First-principles data

1. ruthenium–cesium neutral-atom pair in isolation, lowest electronic state found, relative to the separate atoms: scalar-relativistic PBE0 (remark: not checked against measurements) interaction energy (2.4 Å apart) -0.497 eV
2. nitrogen–neon neutral-atom pair in isolation, lowest electronic state found, relative to the separate atoms: scalar-relativistic r²SCAN (remark: not checked against measurements) interaction energy (0.07 Å apart) 9168.7 eV, interaction energy (0.1 Å apart) 5466.2 eV, interaction energy (0.125 Å apart) 3836.0 eV, interaction energy (0.15 Å apart) 2817.6 eV, interaction energy (0.2 Å apart) 1684.4 eV, interaction energy (0.25 Å apart) 1112.9 eV
3. boron–niobium neutral-atom pair in isolation, lowest electronic state found, relative to the separate atoms: scalar-relativistic LDA (remark: not checked against measurements) interaction energy (0.9 Å apart) 54.41 eV, interaction energy (1 Å apart) 31.54 eV, interaction energy (1.1 Å apart) 17.64 eV, interaction energy (1.2 Å apart) 9.084 eV, interaction energy (1.3 Å apart) 3.354 eV, interaction energy (1.4 Å apart) -0.142 eV
4. lithium–lead neutral-atom pair in isolation, lowest electronic state found, relative to the separate atoms: scalar-relativistic PBE0 (remark: not checked against measurements; lacks spin-orbit coupling, which matters here) interaction energy (0.7 Å apart) 157.4 eV, interaction energy (0.8 Å apart) 99.89 eV, interaction energy (0.9 Å apart) 64.21 eV, interaction energy (1 Å apart) 42.02 eV, interaction energy (1.1 Å apart) 28.05 eV, interaction energy (1.2 Å apart) 19.05 eV
5. indium–mercury neutral-atom pair in isolation, lowest electronic state found, relative to the separate atoms: scalar-relativistic PBE0 (remark: not checked against measurements) interaction energy (1.5 Å apart) 40.38 eV, interaction energy (1.6 Å apart) 26.48 eV, interaction energy (1.8 Å apart) 11.32 eV, interaction energy (2 Å apart) 4.696 eV, interaction energy (2.2 Å apart) 1.785 eV, interaction energy (2.4 Å apart) 0.522 eV
6. nitrogen–potassium neutral-atom pair in isolation, lowest electronic state found, relative to the separate atoms: scalar-relativistic Hartree-Fock (remark: not checked against measurements) interaction energy (0.8 Å apart) 75.70 eV, interaction energy (0.9 Å apart) 44.94 eV, interaction energy (1 Å apart) 27.86 eV, interaction energy (1.1 Å apart) 18.42 eV, interaction energy (1.2 Å apart) 13.16 eV, interaction energy (1.3 Å apart) 10.08 eV
7. an isolated pair of neutral Fe and Cs atoms, lowest electronic state found, relative to the separate atoms: scalar-relativistic MP2 (remark: not checked against measurements) interaction energy (2.2 Å apart) 0.679 eV, interaction energy (2.4 Å apart) -0.035 eV, interaction energy (2.6 Å apart) -0.434 eV
8. iridium–lead neutral-atom pair in isolation, lowest electronic state found, relative to the separate atoms: scalar-relativistic CCSD(T) (remark: not checked against measurements; lacks spin-orbit coupling, which matters here) interaction energy (1.2 Å apart) 156.7 eV, interaction energy (1.3 Å apart) 101.7 eV, interaction energy (1.4 Å apart) 65.79 eV, interaction energy (1.5 Å apart) 41.50 eV, interaction energy (1.6 Å apart) 25.55 eV, interaction energy (1.8 Å apart) 8.199 eV